DFT results

crystal; system; theory; remark; result
regular Si-O bond near the interface of SiO2 on Si(001); 0.7 Å into the amorphous SiO2 from interface 1, total charge 0, reaction: among the atoms of Si-O + H2, a step that breaks H-H and forms Si-H and O-H; RPBE + transition-state theory with a kT/h prefactor; "one path at one site in one model; a more direct path may be much lower; not checked against measurements"; "log10 of the ZPE-corrected forward rate constant in s⁻¹ at 125 °C -14.0; log10 of the ZPE-corrected forward rate constant in s⁻¹ at 400 °C -2.8; log10 of the reverse-reaction rate per second with zero-point vibrational energy correction, 125 °C 6.0; log10 of the reverse-reaction rate per second with zero-point vibrational energy correction, 400 °C 9.0"
C DB with three Si nearest neighbours near the interface of SiO2/4H-SiC, polar faces; 0.8 Å into the 4H-SiC from interface 2, the C face, (000-1), of 4H-SiC against SiO2, total charge 0, reaction: C-H → bare C + H in a nearby bond; HSE06 + transition-state theory with a kT/h prefactor; "one path at one site in one model; this method missed its lab check"; "log10 of the ZPE-corrected forward rate constant in s⁻¹ at 125 °C -30.9; log10 of the ZPE-corrected forward rate constant in s⁻¹ at 400 °C -12.8; log10 of the reverse-reaction rate per second with zero-point vibrational energy correction, 125 °C 10.5; log10 of the reverse-reaction rate per second with zero-point vibrational energy correction, 400 °C 11.7"
O vacancy in the vicinity of the a-InGaZnO4/a-SiO2 interface; 5.9 Å into the amorphous SiO2 from interface 2, total charge 0, reaction: Si-Si + H2 → Si-H + H-Si; r2SCAN+rVV10 + transition-state theory with a kT/h prefactor; "one path at one site in one model; may include a change elsewhere in the stack; not checked against measurements"; "log10 of the ZPE-corrected forward rate constant in s⁻¹ at 125 °C -19.2; log10 of the ZPE-corrected forward rate constant in s⁻¹ at 400 °C -5.9; log10 of the reverse-reaction rate per second with zero-point vibrational energy correction, 125 °C -11.5; log10 of the reverse-reaction rate per second with zero-point vibrational energy correction, 400 °C -1.3"
Si_2O≡Si dangling bond near the interface in Si(001)/SiO2/HfO2; 0.5 Å into the Si from interface 4, the lower (001) face of Si against SiO2, total charge 0, reaction: Si-H + H′2 → Si-H′ + HH′; RPBE + transition-state theory with a kT/h prefactor; "one path at one site in one model; the reactants have a lower arrangement; the same calculation in HSE06 missed its lab check"; "log10 of the ZPE-corrected forward rate constant in s⁻¹ at 125 °C -6.0; log10 of the ZPE-corrected forward rate constant in s⁻¹ at 400 °C 1.9"
O vacancy in the vicinity of the a-InGaZnO4/a-Al2O3 interface; 0.2 Å into the amorphous InGaZnO4 from interface 1, total charge +1, reaction: H in the O vacancy → the vacancy + H on a nearby anion; HSE06 + transition-state theory with a kT/h prefactor; "one path at one site in one model; not checked against measurements"; "log10 of the ZPE-corrected forward rate constant in s⁻¹ at 125 °C -7.7; log10 of the ZPE-corrected forward rate constant in s⁻¹ at 400 °C 0.9"